{"formula": "molybdenum diffusion along the (11-22)[1-100] symmetric tilt grain boundary in hexagonal close-packed ruthenium", "xc": "r2SCAN meta-GGA", "remark": "this method missed its lab check", "sum of migration energy along [1-100] and any defect formation energy [eV]": 4.27, "sum of migration energy along [11-2-3] and any defect formation energy [eV]": 3.60, "activation energy in the easiest direction minus the bulk value [eV]": -1.66, "activation energy of the triple product sδD_gb minus that of bulk diffusion (easiest direction) [eV]": -1.82}
{"formula": "GB diffusion of Sc in the Σ5 (310)[001] symmetric tilt GB of fcc Rh", "xc": "r2SCAN meta-GGA", "remark": "this method missed its lab check; may depend on the cell's width", "sum of migration energy along [001] and any defect formation energy [eV]": 2.13, "sum of migration energy along [1-30] and any defect formation energy [eV]": 2.38, "activation energy in the easiest direction minus the bulk value [eV]": -1.38, "activation energy of the triple product sδD_gb minus that of bulk diffusion (easiest direction) [eV]": -2.16}